{"formula": "ordered ZrBr2.5Cl0.5", "sg": "Amm2", "xc": "rVV10", "E_f [eV/atom]": -1.71}
{"formula": "VFe2B4", "sg": "Immm", "xc": "SevenNet-0 (machine-learned potential)", "E_f [eV/atom]": -0.58}
{"formula": "In5N2P3", "sg": "Imm2", "xc": "vdW-DF-cx", "remark": "doubtful: it includes the strain energy of another functional's geometry", "E_f [eV/atom]": -0.08}
{"formula": "BaAu2SiS3Se", "sg": "P1", "case": "P1 order with 40% unlike pairs", "xc": "r²SCAN", "E_f [eV/atom]": -0.97}